Calculated properties

ordered Zr0.25Hf0.75O2 in I-42d, tetragonal
functional: MACE-MPA-0 (machine-learned potential)
transverse speed of sound in a polycrystal: 2.425 km/s
elastic Debye temperature: 334.7 K

Ga2AlAs2P in I-4m2, tetragonal
functional: GGA-PBE
transverse speed of sound in a polycrystal: 3.202 km/s
elastic Debye temperature: 373.2 K

wurtzite SiC
functional: Tersoff (force field)
transverse speed of sound in a polycrystal: 7.545 km/s
elastic Debye temperature: 1135 K
measured: SiC (3C, F-43m): Debye temperature 1200 K; SiC (phase not stated): transverse speed of sound 7.74 km/s (ceramic, SiC-B grade, density 3.23 g/cm3)

WMoCSi in Pmm2, orthorhombic
functional: GGA-PBE
transverse speed of sound in a polycrystal: 3.296 km/s
elastic Debye temperature: 466.5 K

WMo in Cmme
functional: GGA-PBE
transverse speed of sound in a polycrystal: 3.042 km/s
elastic Debye temperature: 401.2 K

TiAgAl in P3m1, trigonal
functional: GGA-PBE
remark: doubtful
transverse speed of sound in a polycrystal: 2.386 km/s
elastic Debye temperature: 310.9 K

LiGaS2 in P2_1, monoclinic
functional: PET-OMAD-S+D3(BJ) (machine-learned potential)
transverse speed of sound in a polycrystal: 2.539 km/s
elastic Debye temperature: 316.5 K

BaSrZrSnO6 in P4/nmm, tetragonal
functional: rigid-ion Morse (force field)
transverse speed of sound in a polycrystal: 3.981 km/s
elastic Debye temperature: 543.6 K

La2FeCoO6 in C2/m, monoclinic
functional: PET-OMat-S (machine-learned potential)
transverse speed of sound in a polycrystal: 2.991 km/s
elastic Debye temperature: 434.3 K

Zn3SeTe2 in Imm2, orthorhombic
functional: LDA
transverse speed of sound in a polycrystal: 2.193 km/s
elastic Debye temperature: 248.1 K

CuAu-ordered In0.5Ga0.5Sb
functional: MACE-MPA-0 (machine-learned potential)
transverse speed of sound in a polycrystal: 1.972 km/s
elastic Debye temperature: 204.7 K

PdAs2 in C2/c, monoclinic
functional: LDA
transverse speed of sound in a polycrystal: 2.471 km/s
elastic Debye temperature: 308.4 K

ordered GaP0.5As0.25Sb0.25 in Pmm2, orthorhombic
functional: GGA-PBE
transverse speed of sound in a polycrystal: 2.953 km/s
elastic Debye temperature: 339.4 K

GaAlPBi in P1, triclinic
functional: PET-OMat-S (machine-learned potential)
transverse speed of sound in a polycrystal: 2.281 km/s
elastic Debye temperature: 252.8 K

ordered GaP0.4As0.4Sb0.2 in I-4m2, tetragonal
functional: LDA
transverse speed of sound in a polycrystal: 2.977 km/s
elastic Debye temperature: 350.6 K

CuAu-ordered Ga0.5Al0.5N
functional: PBE+D3(BJ)
transverse speed of sound in a polycrystal: 4.871 km/s
elastic Debye temperature: 723.6 K

GaAl2As3 in P3m1, trigonal
functional: GGA-PBEsol
transverse speed of sound in a polycrystal: 3.101 km/s
elastic Debye temperature: 361.6 K

HfN in P6_3/mmc, hexagonal
functional: GGA-PBEsol
transverse speed of sound in a polycrystal: 3.567 km/s
elastic Debye temperature: 522.8 K
measured: HfN (NaCl type, Fm-3m): Debye temperature 291 K (298 K, diffraction, X-ray Debye-Waller factors)

ordered Si0.5Sn0.5 in P6_3mc, hexagonal
functional: GFN1-xTB (tight binding)
transverse speed of sound in a polycrystal: 2.275 km/s
elastic Debye temperature: 251.9 K

NbP in P63/mmc
functional: r²SCAN
transverse speed of sound in a polycrystal: 4.121 km/s
elastic Debye temperature: 541.9 K

ordered Sn0.25Ge0.25Si0.5O2 in Pmmm, orthorhombic
functional: GGA-PBEsol
transverse speed of sound in a polycrystal: 4.975 km/s
elastic Debye temperature: 780.6 K

Si
functional: Tersoff (force field)
transverse speed of sound in a polycrystal: 4.712 km/s
elastic Debye temperature: 575.1 K
measured: transverse speed of sound 5.84 km/s (approximate), Debye temperature 625 K (diamond type)

Ge3C in R3m, rhombohedral
functional: GGA-PBE
transverse speed of sound in a polycrystal: 3.154 km/s
elastic Debye temperature: 396.6 K

ordered Sn0.5GeSi1.5N4 in Pm, monoclinic
functional: GGA-PBE
transverse speed of sound in a polycrystal: 4.220 km/s
elastic Debye temperature: 608.4 K